Computed values

When Fe2CoGe in F-43m is calculated with PBEsol+DMFT, the largest screened d-shell local moment in the paramagnetic phase is 2.492 μ_B and the max. d-shell μ_inst is 2.709 μ_B.
We ran HSE on NiRb2F4 in I4/mmm, No. 139 and found that its theoretical widest band gap in the vicinity of the Fermi level is 6.257 eV, its theoretical HOMO-LUMO gap is 6.257 eV and its largest local spin magnetic moment μ_spin is 1.784 μ_B.
When the neutral Ga(Y) defect (next to 1 Ga, 12 Ni and 3 Y) in GaNi8Y3 in Cm, No. 8 (supercell of 36 atoms) is calculated with r²SCAN, the mean density of states in a window of roughly ±0.4 eV centred on E_F is 0.762 states/eV per atom.
When CuFeAs2O6 in R3, No. 146 is calculated with GGA-PBEsol, the largest local spin magnetic moment μ_spin is 2.169 μ_B.
When a neutral Ti-on-Te antisite (3-fold site) in Ti4SnTe8 in I-4m2 (26-atom cell) is calculated with r²SCAN, the mean density of states in a window of roughly ±0.4 eV centred on E_F is 0.386 states/eV per atom, the spin polarisation near the Fermi level is 57.93 %, the net spin magnetic moment per cell is 9.709 μ_B and the largest local spin magnetic moment μ_spin is 1.738 μ_B.
When the Se(Br) defect in CsGeBiBr6 in P312, No. 149 (sublattice concentration 1/18) is calculated with DFT-LDA, the net spin magnetic moment per cell is 1 μ_B and the largest local spin magnetic moment μ_spin is 0.268 μ_B.
We ran GGA-PBEsol on the ordered Ga0.8Al0.2Sb(100) surface in I-4, No. 82 (9.7 Å thick layer) and found that its conduction band minimum below the vacuum level is 4.2 eV.
We ran HSE on the Ni3CoFe2(100) surface in Cmmm, No. 65 (6.9 Å thick layer) and found that its theoretical band gap E_g is 0.0 eV.
When the (010) surface of Co5NiGa6 in Cmmm (12.0 Å film) is calculated with r²SCAN (remark: doubtful), the mean density of states in a window of roughly ±0.2 eV centred on E_F is 0.405 states/eV per atom, the spin polarisation near the Fermi level is -5.57 % and the largest local spin magnetic moment μ_spin is 1.203 μ_B.
When the Au(Mo) defect in layered hexagonal MoMgN2 (sublattice concentration 1/8) is calculated with r²SCAN (remark: doubtful), the net spin magnetic moment per cell is 0.250 μ_B and the largest local spin magnetic moment μ_spin is 0.057 μ_B.
When the AlGa2P3(100) surface in C2, No. 5 (11.6 Å thick layer) is calculated with GGA-PBEsol, the theoretical minimum direct energy gap is 1.102 eV.
When the SnAuAs(11-20) surface in P3m1, No. 156 (7.8 Å thick layer) is calculated with HSE, the theoretical band gap E_g is 0.0 eV.
When the neutral V(Pd) defect in BiPdBaSb in P2_1/m, No. 11 (32-atom supercell, elemental reference states) is calculated with HSE (remark: doubtful: it includes the strain energy of another functional's geometry), the E_f is 1.3 eV.
When Zn3CdHg2S6 in P1 is calculated with HSE, the G_VRH is 24.99 GPa, the Young's modulus (Voigt–Reuss–Hill average) is 66.60 GPa, the mixing energy relative to Cd2HgS3 and Zn2HgS3 in the Cmc21 structure is 4.567 meV/atom, the VRH Poisson's ratio is 0.332, the longitudinal wave velocity of the polycrystalline aggregate is 4.253 km/s and the S-wave velocity of the polycrystalline material is 2.131 km/s.
When the AlIn3As2Sb2(11-20) surface in P3m1, No. 156 (10.9 Å thick layer) is calculated with GGA-PBEsol, the surface formation energy is 0.3 J/m2.
When the Ir4CaSi2(001) surface in P4_2/mnm, No. 136 (3.8 Å thick layer) is calculated with r²SCAN, the mean distance to the closest neighbouring atom is 2.367 Å, the slab thickness between the outermost nuclei is 2.349 Å and the minimum atomic pair distance r_min is 2.265 Å.